DFT results

Crystal & System & Theory & Result \\
\hline
[MoO₂Cl(OH)(H₂O)₂] species in an aqueous medium & geometry: distorted octahedral, multiplicity: 1 & ωB97M-V/SMD//B3LYP-D4 with no outer waters & Wiberg bond order from Mo to Cl 0.58; lowest Wiberg bond order from Mo to oxo 1.76; highest Wiberg bond order from Mo to oxo 1.79; Wiberg bond order from Mo to hydroxide 0.78; lowest Wiberg bond order from Mo to water 0.17; highest Wiberg bond order from Mo to water 0.19 \\
[MoOCl₂(H₂O)₃] species in an aqueous medium & geometry: distorted octahedral, multiplicity: 1 & ωB97M-V/SMD//B3LYP-D4 with no outer waters & Wiberg bond order from Mo to Cl 0.50; Wiberg bond order from Mo to oxo 2.01; lowest Wiberg bond order from Mo to water 0.17; highest Wiberg bond order from Mo to water 0.36 \\